DFT results

crystal & system & method & remark & result \\
\hline
Zn substituting for Si at the (131) twin boundary in C54 TiSi2 & substituting for Si 1.5 Å from the boundary plane, one solute atom per 0.73 nm², with a the shortest axis and c the longest & r2SCAN meta-GGA & not checked against measurements & segregation energy from a substitutional site in bulk TiSi2 (negative if bound) -0.57 eV \\
W substituting for Ti at the coincidence interface of C54 TiSi2(001) with bcc Ta(110) & substituting on the most open Ti site, one solute atom per 1.18 nm², matched at 6:15 surface cells, rotated by 10.7°, Ta strained by 1.6% and 0.2%, with a the shortest axis and c the longest & r2SCAN meta-GGA & not checked against measurements; an idealized interface, with no sites tried inside the Ta & segregation energy from a substitutional site in bulk TiSi2 (negative if bound) 0.25 eV \\
P substituting for Si at the coincidence interface of C54 TiSi2(001) with Ta-terminated WC-type TaN(0001) & one solute atom per 1.38 nm², matched at 7:19 surface cells, rotated by 4.2°, TaN strained by -1.2% and -1.8%, with a the shortest axis and c the longest & DFT (PBEsol) & not checked against measurements; an idealized interface, with no sites tried inside the TaN & segregation energy from a substitutional site in bulk TiSi2 (negative if bound) (most stable site) -0.62 eV \\
S substituting for Ti at the coincidence interface of C54 TiSi2(001) with N-terminated TiN(111) & substituting on the most open Ti site, one solute atom per 1.38 nm², matched at 7:19 surface cells, rotated by 4.2°, TiN strained by -3.1% and -3.6%, with a the shortest axis and c the longest & r2SCAN meta-GGA & not checked against measurements; an idealized interface, with no sites tried inside the TiN; may depend strongly on the coverage; the solute relaxes over 1 Å off that site & segregation energy from a substitutional site in bulk TiSi2 (negative if bound) -1.09 eV \\
W substituting for Ti at the coincidence interface of C54 TiSi2(001) with Ru(0001) & one solute atom per 0.79 nm², matched at 1:3 surface cells, rotated by 29.9°, Ru strained by 2% and 1.4%, with a the shortest axis and c the longest & DFT (PBEsol) & not checked against measurements; an idealized interface, with no sites tried inside the Ru & segregation energy from a substitutional site in bulk TiSi2 (negative if bound) (most stable site) 0.10 eV \\